O4 Tl1 V2 (Pnma, #62) | PBE+U | V/N: 14.2 Å3/atom
LaAlSi (I41md) | LDA | V/N: 21.8 Å3/atom